First-principles data

Within HSE06 hybrid DFT, a Si vacancy near the interface of nitrided SiO2 on the polar faces of 4H-SiC (3.2 Å into the 4H-SiC from interface 1, the Si face, (0001), of 4H-SiC against nitrided SiO2, at a site bonded to 4 C) (remark: one site in one model; a metastable level; this method missed its lab check) is found to have a Franck–Condon level for -1 → -2 above the valence band top of 4H-SiC of 2.53 eV, a reorganization energy in the final charge state, q = -1 → -2 of 0.43 eV, a Franck–Condon level for -2 → -1 above the valence band top of 4H-SiC of 1.75 eV, a reorganization energy in the final charge state, q = -2 → -1 of 0.35 eV and a configuration coordinate displacement ΔQ for the -1/-2 transition of 1.0 amu^½ Å.